DFT results

compound  case  functional  remark  result
Si vacancy near the interface of SiO₂ on the (11̄00) face of 4H-SiC  4H-SiC region, 3.8 Å from interface no. 2, 4 C in the site's first coordination shell  r2SCAN meta-GGA  one site in one model; a metastable level in HSE06; the same calculation in HSE06 missed its lab check  thermodynamic transition level ε(-1/-2) relative to the 4H-SiC valence band maximum 2.01 eV
substitutional silicon defect (Si_C) near the Al₂O₃-on-SiC interface (4H polytype, (0001) plane)  interface 2 between Al₂O₃ and the C face, (0001̄), of 4H-SiC, site 0.5 Å into the 4H-SiC, bonded to 1 O and 3 Si  TASK  one site in one model; one charge is only metastable; not converged with the cell's size; the same calculation in HSE06 missed its lab check  thermodynamic transition level ε(+2/+1) relative to the 4H-SiC valence band maximum -0.08 eV